DFT results

* W(110), with half a layer of O in threefold hollows (2×1), reaction [C4H9S]* + Ru(EtCp)2 → EtCp* + [C4H9S]Ru(EtCp) (Ru(EtCp)2 = bis(ethylcyclopentadienyl)ruthenium) at a full inhibitor layer of butanethiol (bound by BuSH → C4H9S* + ½ H2; 5.3 per nm²), less one molecule per cell,, 1.70 nm² cell: optB88-vdW//r2SCAN+rVV10 (remark: not checked against measurements; a lower path may exist; from a constrained structure, not a true saddle; the reference layer relaxed to a lower form) apparent activation energy relative to the separated reactants 3.93 eV, activation energy Ea referenced to the adsorbed state 4.85 eV
* hydroxylated (-111) surface of monoclinic HfO2 with terminal and bridging OH coverages of 2.3 and 2.3 nm⁻², respectively, reaction [C6H6N]* + HfCl4 → Cl* + [C6H6N]HfCl3 at a full inhibitor layer of aniline (bound by aniline + OH* → C6H6N* + H2O; 4.6 per nm²), less one molecule per cell,, surface cell area 1.31 nm²: rev-vdW-DF2//r2SCAN+rVV10 (remark: not checked against measurements; from a constrained structure, not a true saddle; the top may be a constrained point on the way into the layer) apparent activation energy relative to the separated reactants 0.07 eV, activation energy Ea referenced to the adsorbed state 0.61 eV
* bare TiN(100) surface, reaction Mo(CO)6 → Mo(CO)5* + CO* at a full inhibitor layer of trimethoxy(phenyl)silane (bound by SiPh(OMe)3 → SiC8H11O2* + CH3O*; 1.1 per nm²), surface cell area 1.78 nm²: rev-vdW-DF2//r2SCAN+rVV10 (remark: not checked against measurements; from a constrained structure, not a true saddle) apparent activation energy relative to the separated reactants -0.83 eV, ΔETS, inhibited minus uninhibited surface, each at its best site -0.26 eV
* bare Cu(111) surface, reaction C4H11O3Si* + H2 → Si(nBu)(OH)3 + H* at a full inhibitor layer of butyltrihydroxysilane (bound by Si(nBu)(OH)3 → SiC4H11O3* + ½ H2; 5.4 per nm²), surface cell area 1.48 nm²: RPBE//r2SCAN+rVV10 (remark: r2SCAN+rVV10 missed its lab check on layers' densities and losses; the reference surface relaxed to a lower form; the saddle may be that of another motion; the top comes before the co-reactant splits) apparent activation energy relative to the separated reactants 1.80 eV, largest on-path barrier, referenced to a local minimum along the path 1.44 eV
* ruthenium (0001) surface with an ordered (2×2) oxygen adlayer in hcp hollows at 1/4 monolayer coverage, reaction Hf(OtBu)4 → C16H35HfO4* + H* (by C-H scission, on the surface's metal atoms; Hf(OtBu)4 = tetrakis(tert-butoxo)hafnium), surface cell area 1.76 nm²: r2SCAN+rVV10 (remark: this method missed its lab check on barriers) apparent activation energy relative to the separated reactants -1.73 eV